First-principles data

crystal	system	theory	remark	result
a-Si3N4 with an areal density of 4.3 per nm² for NH2 and 4.3 per nm² for NH	reaction N-H* + SiCl4 → N-SiCl3* + HCl, cell footprint 1.16 nm², gas pressure set to 10 Pa	transition-state theory on rev-vdW-DF2//r2SCAN+rVV10	this method missed its lab check on sticking probabilities; its edge-sharing tetrahedra may be unusually reactive; one patch of a glass that a learned potential made; the adsorbed by-product has given its proton to another atom; the slab has a lower form	base-10 logarithm of the reverse rate coefficient in s⁻¹ at 250 °C -0.8
bare Mo(110)	surface Mo atom (bonded to H and 10 Mo, and to Si of the adsorbate; level with the adsorbate-free surface's top heavy atom; one of 2 alike) beside the adsorbed product of the step SiH3(NiPr2) → SiH3* + NiPr2*, coverage 0.89 per nm²	PBEsol ΔSCF on r2SCAN+rVV10 geometries	its lab check passed, but had no case like this; the product may have lower forms	Mo 3d5/2 XPS peak position on a Fermi-referenced binding-energy scale calibrated with one measured line 227.63 eV; Mo 3d5/2 BE shift from the substrate signal -0.27 eV